When a sheet of SnGeSb4Te8 (+1% biaxial strain in its plane) is calculated with DFT (LDA), the electron affinity is 4.53 eV. When a sheet of Zr3S4Se2 is calculated with rSCAN, the electron affinity is 5.28 eV. When a 2D sheet of Sb₂Se₂Te (biaxial strain ε_∥ = -0.8%) is calculated with HSE06@PBE (remark: doubtful), the electron affinity is 4.31 eV. When a 2D sheet of ordered GaTe₀.₅Se₀.₂₅S₀.₂₅ (uniaxially strained by -1% along a shortest lattice vector) is calculated with DFT (PBEsol) (remark: doubtful), the electron affinity is 4.00 eV. We ran PBE+D3 on a 2D sheet of Bi₄Sb₂Te₉ (biaxial strain ε_∥ = +1%) (remark: doubtful) and found that its electron affinity is 4.48 eV. We ran DFT (PBE) on a 2D sheet of ordered In₀.₅Ga₀.₅Te (remark: doubtful) and found that its electron affinity is 3.49 eV. We ran DFT (PBE) on a 2D sheet of W₂MoS₆ (biaxial strain ε_∥ = -1%) and found that its electron affinity is 3.91 eV. We ran HSE06@PBE on a 2D sheet of ordered In₀.₅Ga₀.₅Se₀.₅Te₀.₅ (remark: doubtful) and found that its electron affinity is 3.34 eV. When a 2D sheet of ordered W₀.₅Mo₀.₅O₃ (biaxial strain ε_∥ = -1%) is calculated with DFT (LDA) (remark: doubtful), the electron affinity is 8.87 eV. When a sheet of In2TeSe (-1% biaxial strain in its plane) is calculated with DFT (PBEsol), the electron affinity is 3.73 eV. We ran DFT (PBE) on a 2D sheet of GdYBr₆ (biaxial strain ε_∥ = -0.5%) and found that its electron affinity is 5.19 eV. We ran hybrid DFT (HSE06) on a 2D sheet of MgO and found that its electron affinity is 1.45 eV. We ran PBE+D3(BJ) on a sheet of CdHgBr4 and found that its electron affinity is 4.93 eV. We ran DFT (PBEsol) on a 2D sheet of CdCl₂ and found that its electron affinity is 3.90 eV. When a 2D sheet of ordered SnS₀.₅Se₀.₅ (uniaxially strained by +2.4% along a shortest lattice vector) is calculated with SCAN (remark: doubtful), the electron affinity is 3.38 eV. We ran DFT (PBE) on a sheet of WS2 and found that its electron affinity is 3.87 eV. When a 2D sheet of GaNbS₂Se₂ is calculated with PBEsol+SOC (remark: doubtful), the electron affinity is 5.35 eV. When a 2D sheet of GeSSe (keeping the PtSSe lattice) is calculated with DFT (PBEsol) (remark: doubtful), the electron affinity is 6.10 eV. When a 2D sheet of NiIBr is calculated with DFT (PBEsol) (remark: doubtful), the electron affinity is 4.75 eV. We ran DFT (PBEsol) on a 2D sheet of PbHgSe₂ (remark: doubtful) and found that its electron affinity is 5.36 eV. We ran LAK on a 2D sheet of Al₆Se₅S and found that its electron affinity is 3.62 eV. When a sheet of TiPt2Se3S3 is calculated with HSEsol (remark: doubtful: the step to a band edge, which was taken from another method's bands, may not hold here), the electron affinity is 5.26 eV. When a sheet of YInTe2Cl2 is calculated with HSE06@PBE (remark: doubtful), the electron affinity is 3.51 eV. We ran optB88-vdW on a 2D sheet of SnPtS₂Se₂ and found that its electron affinity is 4.99 eV. When a sheet of Hf2SSe3 is calculated with DFT (PBEsol), the electron affinity is 5.07 eV. When a 2D sheet of CrBr₃ is calculated with DFT (LDA), the electron affinity is 4.84 eV. When a 2D sheet of MgSnS₂ is calculated with PBE+rVV10L (remark: doubtful), the electron affinity is 4.59 eV. We ran DFT (PBEsol) on a sheet of GaTe (+1.5% biaxial strain in its plane) and found that its electron affinity is 3.88 eV. We ran hybrid DFT (HSE06) on a sheet of WMoSe4 and found that its electron affinity is 3.52 eV. When a 2D sheet of ordered W₀.₅Mo₀.₅Te₂ (biaxial strain ε_∥ = -2.4%) is calculated with DFT (PBE), the electron affinity is 3.59 eV. We ran HSE06@PBE on a 2D sheet of Sn₂SbPCl₂ (keeping the Sn₂AsPCl₂ lattice) (remark: doubtful) and found that its electron affinity is 3.62 eV. We ran rSCAN on a 2D sheet of MoSSe (biaxial strain ε_∥ = -2%) and found that its electron affinity is 4.02 eV.